DFT results

| Compound | Case | Method | Remark | Activation energy for molecular desorption from the Arrhenius equation at 250 °C [eV] | lg(A/s⁻¹) for desorption of the undissociated molecule, T = 250 °C | log10 of the rate constant for non-dissociative desorption in s⁻¹ at 150 °C | log10 of the rate constant for non-dissociative desorption in s⁻¹ at 250 °C | log10 of the rate constant for non-dissociative desorption in s⁻¹ at 350 °C |
|---|---|---|---|---|---|---|---|---|
| amorphous SiO2 with 4.1 OH per nm² | bis(cyclopentadienyl)dimethylhafnium adsorbed on a full inhibitor layer of bis(dimethylamino)dimethylsilane (bound by SiMe2(NMe2)2 + H* → SiC4H12N* + C2H7N; 2.1 per nm²), 1.45 nm² cell | transition-state theory on r2SCAN+rVV10 | not checked against measurements; one patch of a glass that a learned potential made; the slab has a lower form; with estimated vibrations | 0.73 | 17.8 | 9.1 | 10.8 | 11.9 |